First-principles data

An O atom (bonded to 2 In and 1 Ga at 1.85 to 2.14 Å) (the higher in coupling of 2 such) in amorphous InGaZnO4 generated with a cooling rate of 270 K/ps (defect-free, quenched sample 5) was studied in HSE06 on r²SCAN geometries (remark: such values missed their lab check; a learned potential made the glass), where its quadrupole coupling C_Q of ¹⁷O equals 5.44 MHz.

Within LAK on r²SCAN geometries, an O atom (bonded to 4 Zn; 2.98 Å from the defect) at an O vacancy (charge 0; the missing O was bonded to 1 Ga and 3 Zn; nearest metals Zn at 1.5 Å, Ga at 1.7 Å, Zn at 2.0 Å, Zn at 3.1 Å and Zn at 3.2 Å) in amorphous Ga-Zn-O with Ga:Zn = 1:2 (remark: such values missed their lab check; a learned potential made the glass) is found to have a quadrupole coupling C_Q of ¹⁷O of 2.35 MHz.

An O atom (bonded to 1 Ga and 3 Zn; 2.67 Å from the defect) at interstitial H (charge -1; as H on metal; nearest metals Zn at 1.7 Å, Zn at 1.8 Å, Zn at 2.2 Å, Zn at 2.7 Å and Zn at 2.9 Å) in amorphous In-Ga-Zn oxide (In:Ga:Zn = 1:1:4) was studied in LAK on r²SCAN geometries (remark: such values missed their lab check; a learned potential made the glass; usually not the lowest form at this charge), where its quadrupole coupling C_Q of ¹⁷O equals -1.54 MHz.

Within r²SCAN, an O atom (bonded to 2 Ga and 1 Zn; 2.48 Å from the defect) at interstitial H (charge -1; as a hydroxyl; nearest metals Ga at 2.3 Å, Ga at 2.4 Å, Ga at 2.4 Å, Ga at 2.9 Å and Ga at 3.0 Å) in amorphous Ga-Zn oxide (Ga:Zn = 5:1) (remark: such values missed their lab check; a learned potential made the glass; metals trap two of the electrons, and in HSE06 such forms are almost never as stable as charge +1) is found to have a quadrupole coupling C_Q of ¹⁷O of 5.10 MHz and a field-gradient asymmetry η of 0.54.

An O atom (of a hydroxyl; neighbours In at 2.27 Å (which has 6 O), In at 2.31 Å (5 O), In at 2.41 Å (5 O); H at 0.979 Å; 0.98 Å from the defect) at interstitial H (charge -1; as a hydroxyl; nearest metals In at 2.6 Å, In at 2.7 Å, In at 2.7 Å, Zn at 2.9 Å and Zn at 3.1 Å) in amorphous In-Zn oxide (In:Zn = 1:1) was studied in LAK on r²SCAN geometries (remark: such values missed their lab check; a learned potential made the glass; metals trap two of the electrons, and in HSE06 such forms are almost never as stable as charge +1; includes a lasting rearrangement of the glass), where its quadrupole coupling C_Q of ¹⁷O equals -5.79 MHz and its field-gradient asymmetry η equals 0.43.

Within LAK on r²SCAN geometries, an O atom (bonded to 3 In; 3.27 Å from the defect) at an O vacancy (charge 0; the missing O was bonded to 4 In; nearest metals In at 1.8 Å, In at 2.2 Å, In at 2.9 Å, In at 3.0 Å and In at 3.1 Å) in amorphous In2O3 (remark: such values missed their lab check; a learned potential made the glass; it may ionize in a larger cell; includes a lasting rearrangement of the glass) is found to have a quadrupole coupling C_Q of ¹⁷O of 5.00 MHz.

Within LAK on r²SCAN geometries, an O atom (bonded to 2 Ga and 1 Zn at 1.82 to 1.98 Å) (the lower in coupling of 2 such) in amorphous Ga-Zn-O with Ga:Zn = 1:1 (defect-free, quenched sample 2) (remark: such values missed their lab check; a learned potential made the glass) is found to have a quadrupole coupling C_Q of ¹⁷O of 4.17 MHz.

An O atom (bonded to 1 In, 1 Ga and 1 Zn; 2.75 Å from the defect) at interstitial H (charge +1; as a hydroxyl; nearest metals Zn at 2.5 Å, Zn at 2.6 Å, In at 2.7 Å, In at 2.8 Å and Ga at 2.9 Å) in amorphous oxide with a metal composition of In:Ga:Zn = 1:1:2 was studied in r²SCAN (remark: such values missed their lab check; a learned potential made the glass; includes a lasting rearrangement of the glass), where its quadrupole coupling C_Q of ¹⁷O equals 5.09 MHz and its field-gradient asymmetry η equals 0.23.

An O atom (bonded to 3 In and 1 Zn; 3.80 Å from the defect) at interstitial H (charge -1; as H on metal; nearest metals Zn at 1.7 Å, In at 2.0 Å, Ga at 2.7 Å, In at 3.2 Å and In at 3.3 Å) in amorphous oxide with a metal composition of In:Ga:Zn = 2:1:1 was studied in LAK on r²SCAN geometries (remark: such values missed their lab check; a learned potential made the glass; usually not the lowest form at this charge), where its quadrupole coupling C_Q of ¹⁷O equals -2.27 MHz.

Within LAK on r²SCAN geometries, an O atom (bonded to 3 Zn; 2.81 Å from the defect) at an O vacancy (charge +2; the missing O was bonded to 4 Zn; nearest metals Zn at 2.1 Å, Zn at 2.5 Å, Zn at 2.6 Å, Zn at 2.7 Å and Zn at 3.7 Å) in amorphous In-Zn oxide (In:Zn = 1:5) (remark: such values missed their lab check; a learned potential made the glass; includes a lasting rearrangement of the glass) is found to have a quadrupole coupling C_Q of ¹⁷O of 2.36 MHz.

Within LAK on r²SCAN geometries, an O atom (bonded to 3 In and 1 Zn; 2.90 Å from the defect) at an O vacancy (charge +2; the missing O was bonded to 3 In and 1 Zn; nearest metals In at 2.1 Å, Zn at 2.1 Å, In at 2.3 Å, In at 2.7 Å and In at 3.3 Å) in amorphous oxide with a metal composition of In:Ga:Zn = 2:1:2 (remark: such values missed their lab check; a learned potential made the glass) is found to have a quadrupole coupling C_Q of ¹⁷O of -3.76 MHz.

Within LAK on r²SCAN geometries, an O atom (bonded to 3 Ga; 2.72 Å from the defect) at an O vacancy (charge +2; the missing O was bonded to 4 Ga; nearest metals Ga at 2.1 Å, Ga at 2.2 Å, Ga at 2.3 Å, Ga at 2.4 Å and Ga at 3.3 Å) in amorphous Ga2O3 (a-Ga2O3) (remark: such values missed their lab check; a learned potential made the glass; the sign means little, as η is near 1) is found to have a quadrupole coupling C_Q of ¹⁷O of -3.84 MHz.

Within LAK on r²SCAN geometries, an O atom (bonded to 2 Ga and 1 Zn; 2.97 Å from the defect) at interstitial H (charge +1; as a hydroxyl; nearest metals In at 2.6 Å, Ga at 2.6 Å, In at 2.8 Å, In at 3.1 Å and In at 3.1 Å) in amorphous oxide with a metal composition of In:Ga:Zn = 3:2:1 (remark: such values missed their lab check; a learned potential made the glass; includes a lasting rearrangement of the glass) is found to have a quadrupole coupling C_Q of ¹⁷O of 4.14 MHz.

An O atom (bonded to 2 Ga and 1 Zn; 3.78 Å from the defect) at an O vacancy (charge +2; the missing O was bonded to 1 In and 2 Ga; nearest metals Ga at 2.1 Å, Ga at 2.3 Å, Ga at 2.5 Å, In at 2.9 Å and Ga at 2.9 Å) in amorphous oxide with a metal composition of In:Ga:Zn = 1:4:1 was studied in LAK on r²SCAN geometries (remark: such values missed their lab check; a learned potential made the glass), where its quadrupole coupling C_Q of ¹⁷O equals -5.36 MHz.

Within HSE06 on r²SCAN geometries, an O atom (bonded to 2 In, 1 Ga and 1 Zn; 3.76 Å from the defect) at an O vacancy holding one H (charge +1; as H on metal; the missing O was bonded to 3 In and 1 Ga; nearest metals In at 2.0 Å, In at 2.2 Å, In at 2.3 Å, Ga at 2.8 Å and Zn at 3.2 Å) in amorphous oxide with a metal composition of In:Ga:Zn = 3:1:2 (remark: such values missed their lab check; a learned potential made the glass) is found to have a quadrupole coupling C_Q of ¹⁷O of -0.96 MHz.

Within LAK on r²SCAN geometries, an O atom (neighbours Ga at 1.95 Å (which has 3 O), In at 2.23 Å (6 O), In at 2.23 Å (6 O), In at 2.37 Å (6 O); 2.6 Å from the defect) at an O vacancy (charge 0; the missing O was bonded to 1 In and 2 Ga; nearest metals Ga at 1.7 Å, Ga at 1.7 Å, In at 2.5 Å, In at 2.9 Å and Ga at 3.2 Å) in amorphous In-Ga-O with In:Ga = 1:1 (remark: such values missed their lab check; a learned potential made the glass) is found to have a quadrupole coupling C_Q of ¹⁷O of -4.20 MHz and a field-gradient asymmetry η of 0.41.

Within HSE06 on r²SCAN geometries, an O atom (bonded to 2 Ga and 1 Zn; to 1 In, 2 Ga and 1 Zn without the defect; 1.89 Å from the defect) at an O vacancy (charge +2; the missing O was bonded to 2 Ga and 1 Zn; nearest metals Zn at 2.2 Å, Ga at 2.3 Å, Ga at 2.3 Å, Ga at 3.0 Å and Ga at 3.2 Å) in amorphous oxide with a metal composition of In:Ga:Zn = 1:2:1 (remark: such values missed their lab check; a learned potential made the glass) is found to have a quadrupole coupling C_Q of ¹⁷O of 4.36 MHz.

Within r²SCAN, an O atom (bonded to 1 Ga and 3 Zn; 3.67 Å from the defect) at an O vacancy (charge +2; the missing O was bonded to 4 Zn; nearest metals Zn at 2.4 Å, Zn at 2.5 Å, Zn at 2.5 Å, Zn at 2.7 Å and Zn at 3.6 Å) in amorphous Ga-Zn-O with Ga:Zn = 1:5 (remark: such values missed their lab check; a learned potential made the glass) is found to have a quadrupole coupling C_Q of ¹⁷O of -2.57 MHz and a field-gradient asymmetry η of 0.13.

Within r²SCAN, an O atom (bonded to 2 Ga and 1 Zn; 3.89 Å from the defect) at interstitial H (charge -1; as H on metal; nearest metals Zn at 1.7 Å, In at 1.8 Å, In at 2.7 Å, Zn at 3.3 Å and In at 3.4 Å) in amorphous oxide with a metal composition of In:Ga:Zn = 1:3:6 (remark: such values missed their lab check; a learned potential made the glass; usually not the lowest form at this charge) is found to have a quadrupole coupling C_Q of ¹⁷O of 5.22 MHz and a field-gradient asymmetry η of 0.56.

Within r²SCAN, an O atom (bonded to 1 In and 4 Zn; to 1 In and 3 Zn without the defect; 3.08 Å from the defect) at an O vacancy holding one H (charge +1; as H on metal; the missing O was bonded to 2 In and 2 Zn; nearest metals In at 2.1 Å, Zn at 2.2 Å, In at 2.5 Å, Zn at 2.7 Å and Zn at 2.7 Å) in amorphous In-Zn-O with In:Zn = 1:3 (remark: such values missed their lab check; a learned potential made the glass) is found to have a quadrupole coupling C_Q of ¹⁷O of -2.64 MHz and a field-gradient asymmetry η of 0.84.

Within r²SCAN, an O atom (bonded to 1 Ga and 2 Zn at 1.84 to 1.94 Å) in amorphous oxide with a metal composition of In:Ga:Zn = 1:3:2 (defect-free, quenched sample 2) (remark: such values missed their lab check; a learned potential made the glass) is found to have a quadrupole coupling C_Q of ¹⁷O of 3.83 MHz and a field-gradient asymmetry η of 0.68.

Within HSE06 on r²SCAN geometries, an O atom (bonded to 1 In and 2 Ga at 1.84 to 2.18 Å) in amorphous In-Ga-O with In:Ga = 2:1 (defect-free, quenched sample 1) (remark: such values missed their lab check; a learned potential made the glass) is found to have a quadrupole coupling C_Q of ¹⁷O of 4.07 MHz.

An O atom (bonded to 1 In and 2 Ga at 1.84 to 2.12 Å) in amorphous In-Ga-Zn oxide (In:Ga:Zn = 4:2:3) (defect-free, quenched sample 5) was studied in r²SCAN with semicore states (remark: such values missed their lab check; a learned potential made the glass), where its quadrupole coupling C_Q of ¹⁷O equals 5.36 MHz.

An O atom (bonded to 4 In at 2.07 to 2.54 Å) in amorphous oxide with a metal composition of In:Ga:Zn = 5:1:6 (defect-free, quenched sample 1) was studied in HSE06 on r²SCAN geometries (remark: such values missed their lab check; a learned potential made the glass), where its quadrupole coupling C_Q of ¹⁷O equals 3.89 MHz.